According to HSE06, Bi on P's site in zinc-blende AlP (F-43m) (with the pure elements as reservoirs) (remark: not checked against measurements) has a formation energy with Fermi level in mid gap of 2.22 eV, a most stable charge with Fermi level in mid gap of 0.00 e, a formation energy with Fermi level at valence band top (charge +1) of 2.00 eV and a formation energy with Fermi level at valence band top (charge 0) of 2.22 eV.

According to PBEsol ΔSCF on r²SCAN+rVV10 geometries, a C atom (in C4H10AlO; bonded to 3 H and Al) of reacted AlMe2(OiPr) (split into C4H10AlO (on Hf and O) and CH3 (on Hf)) on clean (001) face of HfO2 in the monoclinic phase (coverage 0.95 per nm²) (remark: not checked against measurements; the surface is metastable, as it has a lower form; other products may be lower) has a core-level C 1s binding-energy shift (relative to C bonded to 3 H and Al in gaseous AlMe2(OiPr)) of -0.58 eV.

At the PW6B95-D3(BJ)//ωB97X-D3(BJ) level, the encounter complex of In(CH3)3 and (CH3)3CNH2 in the gas-phase protolysis yielding In((CH3)3CNH)(CH3)2 and CH4 (singlet) (remark: not checked against measurements) shows an enthalpy at 298 K relative to the separated reactants of -68.7 kJ/mol.

According to r²SCAN+rVV10, a free-standing (100) film of 8 cation layers cut from tetragonal (P42/nmc) Hf0.5Zr0.5O2 (indexed on a 3.6 × 3.6 × 5.2 Å cell, Hf and Zr in alternate planes, with 3 HCl taken up on each face per 37 Å² cell) (remark: not checked against measurements) has a mean Bader charge of OH3 bound to no cations (at the surface) of 0.74 e.

According to harmonic transition-state theory on rev-vdW-DF2, the transfer of one iodine atom from SiH2I2* to the surface, leaving SiH2I*, on CoSi(100) (Co/Si-terminated, 3.4 preadsorbed CH2CHCH2/nm²) (1.17 nm² cell) (remark: this method missed its lab check on clean surfaces' barriers; the layer rearranges into a higher form than its reference, and a lower one may exist; the barrier may be too high, as the path starts above the reactants' lowest state) has a log10 of the backward rate constant in s⁻¹ (300 °C, per site at unit coverages) of -1.6.

According to r²SCAN, an H atom (neighbours Ga at 1.52 Å (which has 3 O); nearest O at 2.44 and 2.44 Å) at an O vacancy holding two H (charge 0; as two H on metals; the missing O was bonded to 3 Ga; nearest metals Ga at 1.9 Å, Ga at 2.2 Å, Ga at 2.6 Å, Ga at 2.7 Å and Ga at 2.9 Å) in amorphous Ga2O3 (remark: such values missed their lab check, which had only other elements; a learned potential made the glass) has a quadrupole coupling C_Q of ²H of 0.093 MHz and a field-gradient asymmetry η of 0.09.

According to rev-vdW-DF2, an ordered monolayer of the amine C4H11N (R-NH2 → RNH2*, R = butyl) on bare RuAl(110) (3.99 molecules per nm², 1 per cell) (remark: not checked against measurements; r2SCAN+rVV10's magnetism here may be an artefact) has a reaction energy per molecule (from the uncoated surface and the gas, negative if favourable) of -1.29 eV, a reaction energy per area (from the uncoated surface and the gas, negative if favourable) of -5.1 eV/nm² and a work function of the uncoated surface of 4.95 eV.

At the LAK ΔSCF on r²SCAN geometries level, an In atom (with a share of the trapped electrons; neighbours O at 2.10, 2.10 and 2.38 Å; nearest metal Zn at 2.64 Å; 1.61 Å from the defect) at an O vacancy (charge 0; the missing O was bonded to 2 In and 2 Zn; nearest metals In at 1.6 Å, Zn at 1.8 Å, In at 2.3 Å, Zn at 2.5 Å and Zn at 3.4 Å) in amorphous In-Ga-Zn oxide (In:Ga:Zn = 2:1:3) (remark: not checked against measurements; a learned potential made the glass) shows a core-level In 3d binding-energy shift (relative to its element's mean in the defect-free film) of -0.29 eV.

According to HSE06, a palladium atom occupying a tin lattice site (Pd_Sn) in rutile stannic oxide (P42/mnm) (in its lowest form at each charge) (remark: the supercell may bias an open shell's anisotropy; not checked against measurements) has a lowest principal value of the elastic dipole (positive if it expands the crystal) (charge -1, Fermi level at the valence band top) of -1.8 eV, a middle principal value of the elastic dipole (positive if it expands the crystal) (charge -1, Fermi level at the valence band top) of -1.6 eV and a highest principal value of the elastic dipole (positive if it expands the crystal) (charge -1, Fermi level at the valence band top) of 4.9 eV.

At the PBE0-D3(BJ) on r²SCAN+rVV10 geometries level, the reaction Si-CH3 + CH3OH → Si-OCH3 + CH4 of one molecule with one Si-CH3 bond in non-crystalline SiC hydrogenated to 42 at.% H (cell formula Si40C44H60) (at one 1.89 Å bond picked for a low product, with the attacked Si bonded to 4 C, and the leaving C to 3 H and 1 Si at angles of 104°, 109° and 122° to the bond) (remark: the glass is a bond-switching model) shows a calculated gap of the cell at Γ (before the molecule comes) of 4.32 eV, a calculated gap of the cell at Γ (with the molecule beside it, before it reacts) of 4.33 eV, a calculated gap of the cell at Γ (at the transition state) of 4.29 eV and a calculated gap of the cell at Γ (in the product) of 4.33 eV.

According to HSE06, interstitial Cl in rock-salt PbSe (Fm-3m) (remark: a lower state may be missing; the guest may have taken a host atom's site; this method missed its lab check) has a highest stable charge of 1 e.

At the DD-r²SCAN level, the complex formed by a sulfur substitutional and a tin substitutional (S_Ge–Sn_Ge) in diamond-cubic germanium (net spin 0 μB at charge +2 and 1 μB at charge +1) shows a mass-weighted displacement ΔQ between the charge states (+2/+1) of 1.21 amu^½ Å and a largest displacement of an atom between the charge states (+2/+1) of 0.05 Å.

According to harmonic transition-state theory on RPBE//rev-vdW-DF2, N2H4* dissociation to 2 NH2* on the Ru(10-15) surface covered with 8.9 NH per nm² (1.35 nm² cell) (remark: the layer rearranges into a higher form than its reference, and a lower one may exist; any barrier to entering the layer is left out) has a log10 of the reaction probability per collision from the gas (300 °C, if the layer doesn't block it) of -12.5.

According to GGA-PBEsol, a single Co atom adsorbed on the Pt(111) surface at 1/4 ML S coverage (remark: not checked against measurements; the added element's arrangement is assumed) has a hopping diffusion barrier in the easiest direction of 0.603 eV.

At the ωB97X-D3(BJ) (ωB97X-V for some structures) level, the reactant complex of the gas-phase oxidative addition Ru(C6H6) + HBr → RuH(C6H6)Br (triplet) shows an entropy at 298 K and 1 bar relative to the separated reactants of -106.0 J/(mol K).

At the r²SCAN+rVV10 level, the etch step (*O)3SiF + Cl2(g) → (*O)2SiClF + *OCl (Cl2 breaking the Si-O back bond) on hydroxylated (101) face of α-cristobalite (SiO2) bearing 4.9 Q³ silanols per nm² (1.63 nm² cell) shows a zero-point correction to the activation barrier (from the adsorbed state) of -0.05 eV, a zero-point correction to the transition-state energy (relative to the separated reactants) of -0.03 eV, a zero-point correction to the adsorption energy before reaction of 0.02 eV and a zero-point correction to the reaction energy (from the separated reactants to the product) of 0.02 eV.

At the r²SCAN level, an O atom (bonded to 3 In at 2.06 to 2.11 Å) in a-In–Ga–Zn–O with cation ratio In:Ga:Zn = 10:1:1 (defect-free, quenched sample 7) (remark: such values missed their lab check; a learned potential made the glass) shows a quadrupole coupling C_Q of ¹⁷O of 3.42 MHz and a field-gradient asymmetry η of 0.73.

At the GGA-PBEsol level, Ni solute atom at the Σ3 (111) symmetric tilt grain boundary about [1-10] in fcc Al (one solute atom per 0.83 nm²) (remark: only its sign in r2SCAN was checked against measurements; may depend on the cell's size) shows a Rice-Wang change in the work of separation per solute atom (negative if embrittling) (solute at its most stable site on either fracture surface) of 0.04 eV.

At the PBEsol on HSE06 geometries level, Si on B's site next to interstitial H in BN (F-43m) (charge +1, spin 1/2, about C3v symmetry, nucleus: N with 3 B at 1.56 to 1.59 Å and 1 Si at 1.70 Å, 1.97 Å from the atom with the most spin, mean of 3 alike) (remark: this charge is never the stable one) shows an isotropic ¹⁴N hyperfine coupling a of 12.9 MHz, an axial ¹⁴N hyperfine coupling b (A∥ = a + 2b) of 3.24 MHz, a quadrupole coupling eQVzz/h of ¹⁴N of -0.59 MHz and a net spin on the atom (in its Voronoi cell) of 0.053 electrons.

According to GGA-PBEsol, the band of the antisymmetric N-B stretch of BH2 bonded to B and N (2 modes per cell) at the reacting site after the step N-H* + B2H6 → N-B2H5* + H2 on β-Si3N4(0001) with surface densities of 6.0 nm⁻² for NH2 and 6.0 nm⁻² for NH (1.5 nm² cell) (remark: not checked against measurements; the product may have lower forms) has an infrared intensity (per cell, field normal to the surface) of 18 km/mol.

At the HSE06 on r²SCAN geometries level, a Zn atom (bonded to 3 O and 1 H; to 4 O without the defect; 1.97 Å from the defect) at an O vacancy holding one H (charge +1; as H on metal; the missing O was bonded to 1 Ga and 3 Zn; nearest metals Ga at 1.9 Å, Zn at 2.0 Å, Zn at 2.5 Å, Zn at 2.6 Å and Zn at 3.5 Å) in a-GaZnO (Ga:Zn = 1:2) (remark: such values missed their lab check; a learned potential made the glass) shows a quadrupole coupling C_Q of ⁶⁷Zn of 33.8 MHz.

At the LAK on r²SCAN geometries level, MgZnO2:Sn (Pmc2₁, No. 26) with Sn substituting for 3.12% of the Zn (6.6×10²⁰ cm⁻³) (ordered alloy, periodic array of neutral dopants, at the undoped r2SCAN lattice, no spin-orbit coupling) (remark: not checked against measurements) shows a calculated mean energy of the impurity band in the gap (above the valence band edge) of 1.97 eV, a calculated bottom of the impurity band in the gap (above the valence band edge) of 1.84 eV, a calculated top of the impurity band in the gap (above the valence band edge) of 2.00 eV, a filling of the impurity band in the gap of 100 %, a share on Sn of the impurity band in the gap of 29 % and a share on Sn's neighbors of the impurity band in the gap of 53 %.

At the rev-vdW-DF2 level, the dissociation of adsorbed Ir(CH2CHCH2)(CO)3 into adsorbed Ir(CH2CHCH)(CO)3 and H on CO-precovered Ir(211) (7.7 CO per nm²) (1.82 nm² cell) (remark: this method missed its lab check on clean surfaces' barriers; only an estimate, as no saddle converged; it binds differently on the clean surface) shows an energy of the transition state less that on the clean surface, both relative to the gas of 1.53 eV.

According to r²SCAN, an O vacancy with added NH near the interface of amorphous Al2O3 on ZnO(11-20) (0.5 Å into the amorphous Al2O3 from interface 1) (remark: one site in one model; a metastable level in HSE06; the glass itself may hold the carrier; the passivant doesn't stay bonded at the defect; its depth differs with its charge; the same calculation in HSE06 missed its lab check) has a transition level above valence band of ZnO (+2/+1) of 0.53 eV.

According to r²SCAN, an O atom (bonded to 1 In and 2 Ga; 2.51 Å from the defect) at an O vacancy holding one H (charge -1; as H on metal; the missing O was bonded to 1 In, 1 Ga and 1 Zn; nearest metals Ga at 1.5 Å, Zn at 1.7 Å, In at 2.3 Å, Zn at 3.0 Å and Zn at 3.3 Å) in amorphous InGaZnO4 with a low mass density of 5.24 g cm⁻³ (remark: not checked against measurements; a learned potential made the glass; it may ionize in a larger cell; metals trap two of the electrons, and in HSE06 such forms are almost never as stable as charge +1; without the cell's charged background, about 0.2 eV higher per unit of positive charge; with the core hole its sign may differ) has an initial-state O 1s binding-energy shift (relative to its element's mean in the defect-free film) of 0.37 eV and an initial-state O 1s binding-energy shift (relative to the same atom without the defect) of -0.06 eV.

At the RPBE//rev-vdW-DF2 level, the surface reaction AlCl3(ads) → AlCl2(ads) + Cl(ads) on Al3Sc(111) (Al/Sc termination, Al precoverage 16.4 nm⁻²) (1.16 nm² cell) (remark: the surface itself rearranges; further bonds break past the saddle) shows an energy of the transition state relative to the gas-phase reactant of -0.57 eV and an energy of the transition state less that on the clean surface, both relative to the gas of 0.21 eV.

At the rev-vdW-DF2 level, the reaction CH2CH* → CH2C* + H* on Hf/N-terminated HfN(100) (remark: this method missed its lab check) shows an activation barrier from the adsorbed reactant of 1.21 eV.

At the r²SCAN level, a cobalt atom occupying an aluminum lattice site (Co_Al) in rhombohedral LAO (net spin 0 μB at charge 0 and 1 μB at charge -1, in a metastable form at charge -1) (remark: a lower electronic state was found) shows a mass-weighted displacement ΔQ between the charge states (0/-1) of 1.82 amu^½ Å and a largest displacement of an atom between the charge states (0/-1) of 0.12 Å.

According to LDA, a perovskite cell of 8 BaTiO3 units with co-substitution of 2 Ba by Na and 2 Ti by Ta (one quasi-random cell, stress-free, space group Cm, pseudocubic axes a ≤ b ≤ c, single domain at 0 K and fixed strain) (remark: the same calculation in r2SCAN+rVV10 missed its lab check; seems to include a switch that may be irreversible; the cell is polar, so this may be a frozen ferroelectric's response) has a permittivity between fields of ±1 MV/cm (along b) of 185, a polarization induced by 1 MV/cm (along b, in the stiffer sense) of 7.13 μC/cm², an energy density stored at 1 MV/cm (along b, in the stiffer sense) of 3.30 J/cm³, a polarization induced by 1 MV/cm (along b, in the softer sense) of 25.41 μC/cm² and an energy density stored at 1 MV/cm (along b, in the softer sense) of 4.84 J/cm³.

At the r²SCAN on HSE06 geometries level, the complex formed by a hafnium atom occupying an aluminum lattice site and a hydrogen interstitial defect (Hf_Al–H_i) in wurtzite aluminum nitride (charge -1, spin 1/2, about C1 symmetry, nucleus: Al with 4 N at 1.87 to 1.92 Å, 2.97 Å from the atom with the most spin) shows a quadrupole coupling eQVzz/h of ²⁷Al of -1.85 MHz and a net spin on the atom (in its Voronoi cell) of 0.117 electrons.

At the r²SCAN on r²SCAN+rVV10 geometries level, a surface O atom (bonded to 4 La; 0.9 Å below the adsorbate-free surface's top heavy atom) beside reacted SiCl4 (split into Cl3Si (on La and O) and Cl (on La)) on pristine hexagonal La2O3(0001) (coverage 0.83 per nm²) (remark: other products may be lower; a little less sure, as it converged slowly) shows a Bader charge of O (with the core hole, counting its charge) of -0.85 e.

According to G0W0 from r²SCAN + r²SCAN relaxation energies, a bismuth atom occupying an indium lattice site (Bi_In) in indium aluminum arsenide (InAl3As4) (P-43m) (an ordered alloy) (remark: spin-orbit coupling matters here, and is left out; not converged with the cell's size; not checked against measurements) has a transition level above valence band (+2/+1) of 0.61 eV and a transition level above valence band (+1/0) of 1.09 eV.